surface reaction BH$_{3}$_ads → BH$_{2}$_ads + H_ads on Ru(10$\bar{1}$5) with 11.8 × 10¹⁴ cm⁻² of preadsorbed B, lateral cell area: 1.35 nm² by harmonic transition-state theory on r2SCAN+rVV10//rev-vdW-DF2 (remark: the same calculation in rev-vdW-DF2 missed its lab check on clean surfaces' barriers) -> log10 of the forward rate constant in s⁻¹ at 200 °C 11.9, log10 of the forward rate constant in s⁻¹ at 300 °C 12.2, log10 of the forward rate constant in s⁻¹ at 400 °C 12.4, lg(k$_{rev}$/s⁻¹) at 300 °C, site-normalised, unit coverages 10.0, log10 of the reaction probability per incident gas molecule at 300 °C 0.0
reaction Rh(cod)(Cp)* + H* → Rh(cod)* + CpH* on Rh(211) precovered with 11.2 H per nm², 1.78 nm² cell, cod: 1,5-cyclooctadiene by harmonic transition-state theory on r2SCAN+rVV10//rev-vdW-DF2 (remark: the same calculation in rev-vdW-DF2 missed its lab check on clean surfaces' barriers; an adsorbate's ring lies on the surface, and has nearly left its metal; the barrier may be too high, as the path starts above the reactants' lowest state; the barrier may be too low, as DFT didn't follow the whole path; DFT didn't follow the whole path; the slab's lower magnetic state isn't used; may be too fast, as any rise to the separated fragments isn't counted) -> log10 of the forward reaction rate per site in s⁻¹ at unit coverages and 200 °C -1.9, log10 of the forward reaction rate per site in s⁻¹ at unit coverages and 300 °C 0.6, log10 of the forward reaction rate per site in s⁻¹ at unit coverages and 400 °C 2.4
reaction HCOOH* + I* → HCOO* + HI* on Mo(110) precovered with 5.3 I per nm², lateral cell area: 1.12 nm² by harmonic transition-state theory on optB88-vdW//rev-vdW-DF2 (remark: the same calculation in rev-vdW-DF2 missed its lab check on clean surfaces' barriers; the layer rearranges into a higher form than its reference, and a lower one may exist) -> log10 of the forward reaction rate per site in s⁻¹ at unit coverages and 200 °C 1.7, log10 of the forward reaction rate per site in s⁻¹ at unit coverages and 300 °C 4.0, log10 of the forward reaction rate per site in s⁻¹ at unit coverages and 400 °C 5.5, lg(k$_{rev}$/s⁻¹) at 300 °C, site-normalised, unit coverages 7.0
the reaction cyclo[CCCHCHCHCH]* → CCHCHCHCHC* on Ir(100) by harmonic transition-state theory on optB88-vdW//rev-vdW-DF2 (remark: the same calculation in rev-vdW-DF2 missed its lab check on barriers) -> log10 of the forward rate constant in s⁻¹ at 200 °C -4.8, log10 of the forward rate constant in s⁻¹ at 300 °C -1.7, log10 of the forward rate constant in s⁻¹ at 400 °C 0.5, log10 of the reverse rate coefficient in s⁻¹ at 300 °C 2.1
dissociation of surface-bound SiI$_{2}$OC(CH$_{3}$)(CHC(CH$_{3}$)(O)) into surface-bound acetylacetonate (acac) and SiI$_{2}$ on Sc/Si-terminated ScSi(010) (axes c < a < b), acac: acetylacetonate by harmonic transition-state theory on rev-vdW-DF2 (remark: this method missed its lab check on barriers; only an estimate, as no saddle converged; a reactant or product has no intact minimum; further bonds break past the saddle) -> log10 of the forward rate constant in s⁻¹ at 200 °C 9.4, log10 of the forward rate constant in s⁻¹ at 300 °C 10.0, log10 of the forward rate constant in s⁻¹ at 400 °C 10.4
reaction AlH(acac)* → Al(acac)* + H* on Al/Ru-terminated RuAl(110), acac: acetylacetonate by harmonic transition-state theory on RPBE//rev-vdW-DF2 -> log10 of the forward rate constant in s⁻¹ at 200 °C 11.4, log10 of the forward rate constant in s⁻¹ at 300 °C 11.8, log10 of the forward rate constant in s⁻¹ at 400 °C 12.1
CHCHCHC* → CHCHCC* + H* on Al/Cu-terminated η2-CuAl(001) (axes b < c < a) by harmonic transition-state theory on RPBE//rev-vdW-DF2 -> log10 of the forward rate constant in s⁻¹ at 200 °C -6.6, log10 of the forward rate constant in s⁻¹ at 300 °C -3.2, log10 of the forward rate constant in s⁻¹ at 400 °C -0.9, lg(k$_{rev}$/s⁻¹) at 300 °C, site-normalised, unit coverages 1.1
the reaction Al(N(CH3)2)(iPr-amd)* → Al(iPr-amd)* + N(CH3)2* on Al-terminated NiAl(100), iPr-amd: N,N'-diisopropylacetamidinate by harmonic transition-state theory on rev-vdW-DF2 (remark: this method missed its lab check on barriers) -> log10 of the forward rate constant in s⁻¹ at 200 °C 3.2, log10 of the forward rate constant in s⁻¹ at 300 °C 4.8, log10 of the forward rate constant in s⁻¹ at 400 °C 5.9, lg(k$_{rev}$/s⁻¹) at 300 °C, site-normalised, unit coverages 2.1
reaction TiCpCl* → TiCl* + (Cp)* on Si/Ti-terminated C54-TiSi2(131) (axes a < b < c) by harmonic transition-state theory on r2SCAN+rVV10//rev-vdW-DF2 (remark: the same calculation in rev-vdW-DF2 missed its lab check on barriers; the saddle has no imaginary mode on a rigid slab; the surface itself rearranges; DFT didn't follow the whole path) -> log10 of the forward rate constant in s⁻¹ at 200 °C -2.8, log10 of the forward rate constant in s⁻¹ at 300 °C -0.1, log10 of the forward rate constant in s⁻¹ at 400 °C 1.8, lg(k$_{rev}$/s⁻¹) at 300 °C, site-normalised, unit coverages 8.3